Calculated properties

According to hybrid DFT (HSE06), NiSc2O5 (C2/m) has a formation energy of -2.60 eV per atom.
At the DFT (r2SCAN) level, SrZr2N2S2 (#71) shows a shear modulus of 40.5 GPa and a Young's modulus of 107 GPa.